Simulation summary

[GGA-PBEsol] TiSi₂O₆ (C2), (100) biaxial strain, ε∥ = +1%, ε⊥ = 0: static dielectric constant ε0 = 5.5
[HSE06@PBE] Cd₂ZnTe₃ (P3m1): calculated E_gap = 1.49 eV
[PET-OMat-S (machine-learned potential)] ordered KAgSe₀.₅Te₀.₅ (P4mm): V/N = 29.1 Å^3/atom
[LDA] TiIr₄Al (F-43m): density of electronic states g(E) within roughly 0.2 eV on either side of the Fermi level = 0.816 states/eV per atom
[PBE+D3(BJ)] ordered Hg₀.₅Zn₀.₅Se₀.₅Te₀.₅ (R3m): V/N = 28.7 Å^3/atom
[r²SCAN] AgIn (Pm), ε_biax = +0.8% in the (001) plane: density of electronic states g(E) within roughly 0.2 eV on either side of the Fermi level = 0.295 states/eV per atom, total energy per atom referenced to zero strain = 0.798 meV/atom, ⟨σ∥⟩ (tension positive) = 0.645 GPa
[LDA] NiFe₂ (Fm-3m): E_form = 0.62 eV per atom
[rev-vdW-DF2] Ag2HfMoF12 (Cmmm), at 1.5 GPa (remark: doubtful: the gap is so narrow that the bands may be crossed or inverted): calculated E_gap = 0.05 eV
[PET-OMat-S (machine-learned potential)] ordered Mo₀.₃₇₅W₀.₆₂₅N (C2/m) (remark: doubtful: the cells may differ in a second way, such as a distortion that only some of them made, so their differences needn't come from the stated change): Hill shear modulus = 224.8 GPa, Hill-averaged Young's modulus = 557.0 GPa, ΔE relative to the Cm configuration = 8.810 meV/atom, Hill-averaged Poisson ratio = 0.239, polycrystalline P-wave velocity = 6.966 km/s, speed of sound (shear waves, polycrystal) = 4.080 km/s
[LDA] rhombohedral LaAlO₃, ε_biax = +2% in the (11-20) plane: out-of-plane strain ε⊥ for the (11-20) orientation = -1.329 %
[rVV10] ordered TaMoSe₀.₅Te₃.₅ (Pm), ε_biax = +0.75% in the (001) plane: calculated E_gap = 0.00 eV
[GGA-PBE] Li₃CuF₆ (P2₁/c): shortest interatomic distance involving Cu = 1.918 angstrom
[optB88-vdW] TaWS₄ (P-6m2), ε_[11-20] = +1.6%, uniaxial: V/N = 19.1 Å^3/atom
[GGA-PBEsol] Ge₂Sb₂Te₅ (Cm), ε_[010] = -1.2%, uniaxial: total energy per atom referenced to zero strain = 1.939 meV/atom, uniaxial stress σ (positive in tension) = -1.726 GPa
[GGA-PBEsol] ordered InP₀.₄As₀.₆ (R3m): lowest zone-center optical phonon frequency (negative if imaginary) = 32.22 cm^-1
[GGA-PBEsol] Hf6ZrC7 (R-3m): V/N = 12.3 Å^3/atom